Formula, Symmetry, Case, Functional, Remark, Result
PbZrO3, Pbam, "B on Zr's site, in the growth that favours it most, with chemical potentials relative to the elements of -5.11 eV for B and -9.04 eV for Zr", r2SCAN with HSE06 band edges, not checked against measurements, formation energy E_f of the defect with charge +1 for a Fermi level at the top of the valence band 1.57 eV; formation energy E_f of the defect with charge -1 for a Fermi level at the top of the valence band 3.03 eV; formation energy E_f of the defect with charge -2 for a Fermi level at the top of the valence band 6.86 eV; formation energy E_f of the defect with charge -3 for a Fermi level at the top of the valence band 10.28 eV; formation energy E_f of the defect with charge -4 for a Fermi level at the top of the valence band 13.81 eV; defect formation energy at mid-gap 1.10 eV
ordered Mg₀.₅Zn₀.₅O, "Pmc2₁, #26", "Na substitutional on Zn, ordered alloy, at the chemical-potential limit that minimizes the defect formation energy, μ_Na = -1.72 eV and μ_Zn = -2.18 eV referenced to the elements", r2SCAN with HSE06 band edges + a polaron self-interaction correction, the host itself is unstable; the chemical potentials are unsure; not checked against measurements, formation energy E_f of the defect with charge 0 for a Fermi level at the top of the valence band 1.89 eV
cubic diamond (carbon), -, "Pd interstitial, at the chemical-potential limit giving the lowest formation energy, Δμ(Pd) = 0 eV (elemental reference)", r2SCAN with HSE06 band edges, a lower state may be missing; the defect may not keep this charge in a larger cell; an unsure finite-size correction; not checked against measurements, formation energy E_f of the defect with charge +3 for a Fermi level at the top of the valence band 20.18 eV
aluminium nitride (AlN), -, "Ta interstitial, each chemical potential set to the energy per atom of the pure element", HSE06 hybrid DFT, a lower state may be missing; a hybrid suits this metal reservoir poorly; not checked against measurements, formation energy E_f of the defect with charge -2 for a Fermi level at the top of the valence band 22.33 eV
Al₇BN₈, "Cm, #8", "Ca substitutional on B, ordered alloy, at the chemical-potential limit that minimizes the defect formation energy, μ_Ca = -1.53 eV and μ_B = -1.72 eV referenced to the elements", r2SCAN with HSE06 band edges + a polaron self-interaction correction, the host itself is unstable; the chemical potentials are unsure; not converged with the cell's size; not checked against measurements, formation energy E_f of the defect with charge 0 for a Fermi level at the top of the valence band 0.58 eV
ordered In₀.₂₅Al₀.₇₅As, "P4̄3m, #215", "Zn substitutional on Al, ordered alloy, at the chemical-potential limit that minimizes the defect formation energy, μ_Zn = -0.22 eV and μ_Al = -1.03 eV referenced to the elements", r2SCAN with HSE06 band edges, not checked against measurements, formation energy E_f of the defect with charge 0 for a Fermi level at the top of the valence band 0.80 eV; formation energy E_f of the defect with charge -1 for a Fermi level at the top of the valence band 0.95 eV; defect formation energy at mid-gap -0.12 eV
Aurivillius-phase SBT, "Cmc2₁, #36", "B substitutional on Ta, optimal growth conditions for doping, B at -5.16 eV and Ta at -8.81 eV on a chemical-potential scale where the pure elements are 0", r2SCAN with HSE06 band edges, not checked against measurements, formation energy E_f of the defect with charge +3 for a Fermi level at the top of the valence band 0.21 eV; formation energy E_f of the defect with charge +2 for a Fermi level at the top of the valence band 1.15 eV; formation energy E_f of the defect with charge +1 for a Fermi level at the top of the valence band 2.31 eV; formation energy E_f of the defect with charge -2 for a Fermi level at the top of the valence band 6.06 eV; defect formation energy at mid-gap 2.29 eV
rhombohedral LN, "R3c, #161", "Ni substitutional on Nb, optimal growth conditions for doping, Ni at -1.31 eV and Nb at -7.72 eV on a chemical-potential scale where the pure elements are 0", r2SCAN with HSE06 band edges, not checked against measurements, formation energy E_f of the defect with charge +2 for a Fermi level at the top of the valence band 0.71 eV; formation energy E_f of the defect with charge +1 for a Fermi level at the top of the valence band 2.04 eV; formation energy E_f of the defect with charge 0 for a Fermi level at the top of the valence band 3.70 eV; formation energy E_f of the defect with charge -1 for a Fermi level at the top of the valence band 5.20 eV; formation energy E_f of the defect with charge -2 for a Fermi level at the top of the valence band 7.45 eV; formation energy E_f of the defect with charge -3 for a Fermi level at the top of the valence band 9.72 eV
ordered Hf₀.₅Zr₀.₅O₂, "Cmmm, #65", "Mn substitutional on Zr, optimal growth conditions for doping, Mn at -4 eV and Zr at -9.04 eV on a chemical-potential scale where the pure elements are 0", r2SCAN with HSE06 band edges, the host itself is unstable; the chemical potentials are unsure; not checked against measurements, formation energy E_f of the defect with charge +2 for a Fermi level at the top of the valence band 0.50 eV; formation energy E_f of the defect with charge +1 for a Fermi level at the top of the valence band 0.89 eV; formation energy E_f of the defect with charge 0 for a Fermi level at the top of the valence band 0.84 eV; formation energy E_f of the defect with charge -1 for a Fermi level at the top of the valence band 3.19 eV; formation energy E_f of the defect with charge -2 for a Fermi level at the top of the valence band 6.15 eV; defect formation energy at mid-gap 0.54 eV
ordered Mg₀.₇₅Cd₀.₂₅Te, "P4̄3m, #215", "Pd interstitial, ordered alloy, under the most favorable growth conditions for the defect, Δμ_Pd = -0.35 eV relative to the elemental phase", r2SCAN+rVV10 with HSE06 band edges, a lower state may be missing; an unsure finite-size correction; not checked against measurements, formation energy E_f of the defect with charge +3 for a Fermi level at the top of the valence band 1.07 eV
ordered Ga₀.₂₅Al₀.₇₅P, "P4̄3m, #215", "Pb substitutional on Ga, ordered alloy, at the chemical-potential limit that minimizes the defect formation energy, μ_Pb = -0.04 eV and μ_Ga = -1 eV referenced to the elements", r2SCAN with HSE06 band edges, not checked against measurements, formation energy E_f of the defect with charge +1 for a Fermi level at the top of the valence band -0.27 eV; formation energy E_f of the defect with charge -1 for a Fermi level at the top of the valence band 3.53 eV
rock salt lead(II) selenide, -, "As substitutional on Se, optimal growth conditions for doping, As at 0 eV and Se at -1.16 eV on a chemical-potential scale where the pure elements are 0", r2SCAN+rVV10 with HSE06 band edges + a hydrogenic model with r2SCAN's band mass, not checked against measurements, formation energy E_f of the defect with charge 0 for a Fermi level at the top of the valence band 0.53 eV